First-principles data

[rev-vdW-DF2] bilayer of α-In2Se3-type Al2Te3 (fourfold side up) on α-In2Se3-type Al2Te3 (fourfold side down) midway between AbBcA BaCcB and AbBcA CbAaC stacking, sites lettered from the bottom, anions in capitals (remark: not checked against measurements; sensitive to the choice of valence shells): energy relative to AbBcA BaCcB stacking = 22.01 meV per unit cell, interlayer spacing between the facing atomic planes = 3.520 Å